Simulation summary

According to r2SCAN, Fe₃CoB₃ (space group Cmcm) (remark: the magnetic order is undecided) has a maximum local moment m_max of 2.41 Bohr magnetons, a magnetisation μ_0M of 1.62 T, an unsigned degree of spin polarisation at E_F of 47 % and a min(E_non-FM) − E_FM of 5 meV per magnetic atom.

At the r2SCAN level, La₄Co₅Ru (space group C2/m) shows a maximum local moment m_max of 1.65 Bohr magnetons, a magnetisation μ_0M of 0.00 T, an unsigned degree of spin polarisation at E_F of 0.00 % and a min(E_non-FM) − E_FM of -44 meV per magnetic atom.

At the r2SCAN+U level, Co₃AuO₆ (space group P2/m) shows a maximum local moment m_max of 2.78 Bohr magnetons, a magnetisation μ_0M of 0.00 T and a min(E_non-FM) − E_FM of -204 meV per magnetic atom.

At the r2SCAN+rVV10 level, GeRu₂O₇ (space group Fmmm) shows a maximum local moment m_max of 1.15 Bohr magnetons, a magnetisation μ_0M of 0.00 T and a min(E_non-FM) − E_FM of -234 meV per magnetic atom.

According to r2SCAN, Na₂MgMn₂P₂H₂ (space group I4/mmm) has a maximum local moment m_max of 3.68 Bohr magnetons, a magnetisation μ_0M of 0.00 T and a min(E_non-FM) − E_FM of -568 meV per magnetic atom.

According to r2SCAN, K₂MgMn₂P₂F₂ (space group I4/mmm) has a maximum local moment m_max of 3.87 Bohr magnetons, a magnetisation μ_0M of 0.00 T and a min(E_non-FM) − E_FM of -522 meV per magnetic atom.

According to r2SCAN+rVV10, K₂ReCl₂F₄ (space group P-1) has a maximum local moment m_max of 1.40 Bohr magnetons, a magnetisation μ_0M of 0.00 T and a min(E_non-FM) − E_FM of -1 meV per magnetic atom.

At the r2SCAN+U level, LiMg₅Ni₂O₈ (space group Immm) shows a maximum local moment m_max of 1.69 Bohr magnetons, a magnetisation μ_0M of 0.24 T and a min(E_non-FM) − E_FM of 3 meV per magnetic atom.

According to r2SCAN+rVV10, MnAuNbS4 (space group Cm) has a maximum local moment m_max of 3.87 Bohr magnetons, a magnetisation μ_0M of 0.00 T, an unsigned degree of spin polarisation at E_F of 0.00 % and a min(E_non-FM) − E_FM of -68 meV per magnetic atom.

According to r2SCAN, YScMnNiIr (space group Pmn2₁) has a maximum local moment m_max of 3.76 Bohr magnetons, a magnetisation μ_0M of 0.00 T, an unsigned degree of spin polarisation at E_F of 0.00 % and a min(E_non-FM) − E_FM of -85 meV per magnetic atom.

At the r2SCAN level, W4MnSi2 (space group P21) (remark: the magnetic order is undecided) shows a maximum local moment m_max of 2.82 Bohr magnetons, a magnetisation μ_0M of 0.10 T, an unsigned degree of spin polarisation at E_F of 2 % and a min(E_non-FM) − E_FM of -9 meV per magnetic atom.

At the r2SCAN level, YFeRhSi₂ (space group P4/nmm) shows a maximum local moment m_max of 2.26 Bohr magnetons, a magnetisation μ_0M of 0.00 T, an unsigned degree of spin polarisation at E_F of 0.00 % and a min(E_non-FM) − E_FM of -10 meV per magnetic atom.

At the r2SCAN level, Mn4CuZnGa2 (space group R-3m) (remark: the magnetic order is undecided) shows a maximum local moment m_max of 3.72 Bohr magnetons, a magnetisation μ_0M of 0.00 T, an unsigned degree of spin polarisation at E_F of 0.00 % and a min(E_non-FM) − E_FM of -2 meV per magnetic atom.

According to r2SCAN, CuIrO2 (space group P-1) has a maximum local moment m_max of 0.60 Bohr magnetons, a magnetisation μ_0M of 0.00 T and an unsigned degree of spin polarisation at E_F of 0.00 %.

At the r2SCAN+U level, SrBiCoSbO6 (space group Pc) shows a maximum local moment m_max of 2.60 Bohr magnetons, a magnetisation μ_0M of 0.00 T and a min(E_non-FM) − E_FM of -8 meV per magnetic atom.

At the r2SCAN+U level, Mn₂MoO₆ (space group P-1) shows a maximum local moment m_max of 3.27 Bohr magnetons, a magnetisation μ_0M of 0.00 T and a min(E_non-FM) − E_FM of -51 meV per magnetic atom.

According to r2SCAN, Al₃C₂ (space group P-3m1) has a maximum local moment m_max of 0.10 Bohr magnetons, a magnetisation μ_0M of 0.00 T, an unsigned degree of spin polarisation at E_F of 0.00 % and a min(E_non-FM) − E_FM of -20 meV per magnetic atom.

At the r2SCAN+U level, TiSi₂O₅ (space group P-1) (remark: the magnetic order is undecided) shows a maximum local moment m_max of 0.70 Bohr magnetons, a magnetisation μ_0M of 0.11 T and a min(E_non-FM) − E_FM of 0.0 meV per magnetic atom.

According to r2SCAN+U, Ni₂PdO₄ (space group Cmmm) has a maximum local moment m_max of 1.68 Bohr magnetons, a magnetisation μ_0M of 0.00 T and a min(E_non-FM) − E_FM of -91 meV per magnetic atom.

According to HSE06, MnInGaAlO₆ (space group P3m1) (remark: the magnetic order is undecided) has a maximum local moment m_max of 3.15 Bohr magnetons and a magnetisation μ_0M of 0.15 T.

According to r2SCAN+U, CaNiScO4 (space group P212121) (remark: the magnetic order is undecided) has a maximum local moment m_max of 1.11 Bohr magnetons, a magnetisation μ_0M of 0.00 T and a min(E_non-FM) − E_FM of 0.0 meV per magnetic atom.

According to HSE06, La₂Tc₃O₉ (space group Imma) has a maximum local moment m_max of 1.57 Bohr magnetons, a magnetisation μ_0M of 0.00 T and a min(E_non-FM) − E_FM of -242 meV per magnetic atom.

At the r2SCAN level, YCo₃Ti₂N₄ (space group C2/m) (remark: the magnetic order is undecided) shows a maximum local moment m_max of 2.10 Bohr magnetons, a magnetisation μ_0M of 0.51 T and an unsigned degree of spin polarisation at E_F of 36 %.

According to r2SCAN+U, VOF (space group P212121) has a maximum local moment m_max of 1.54 Bohr magnetons, a magnetisation μ_0M of 0.77 T and a min(E_non-FM) − E_FM of 54 meV per magnetic atom.

At the r2SCAN+U level, Cu₃NiO₅ (space group P-1) shows a maximum local moment m_max of 1.53 Bohr magnetons and a magnetisation μ_0M of 0.00 T.

At the r2SCAN+U+rVV10 level, NiZrF₇ (space group P2₁) (remark: the magnetic order is undecided) shows a maximum local moment m_max of 1.75 Bohr magnetons, a magnetisation μ_0M of 0.00 T and a min(E_non-FM) − E_FM of -1 meV per magnetic atom.

At the r2SCAN level, LiMgCr₆GaC₃ (space group Ama2) (remark: the magnetic order is undecided) shows a maximum local moment m_max of 1.99 Bohr magnetons, a magnetisation μ_0M of 0.00 T and an unsigned degree of spin polarisation at E_F of 0.00 %.

At the r2SCAN+U level, Ni₂Rh₂O₅ (space group P-3) shows a maximum local moment m_max of 1.65 Bohr magnetons, a magnetisation μ_0M of 0.00 T and a min(E_non-FM) − E_FM of -52 meV per magnetic atom.

At the r2SCAN+U level, TiIrF₅ (space group Cm) (remark: the magnetic order is undecided) shows a maximum local moment m_max of 0.84 Bohr magnetons and a magnetisation μ_0M of 0.09 T.

At the r2SCAN level, Nb2Cr4C3 (space group P4/nmm) shows a maximum local moment m_max of 2.86 Bohr magnetons.

According to r2SCAN+U, Co4Fe8V3O18(PO4)3 (space group C2) has a maximum local moment m_max of 3.95 Bohr magnetons, a magnetisation μ_0M of 0.00 T and a min(E_non-FM) − E_FM of -72 meV per magnetic atom.

According to r2SCAN, CuGe₂O₅ (space group Pnnm) has a maximum local moment m_max of 0.67 Bohr magnetons, a magnetisation μ_0M of 0.00 T and a min(E_non-FM) − E_FM of -51 meV per magnetic atom.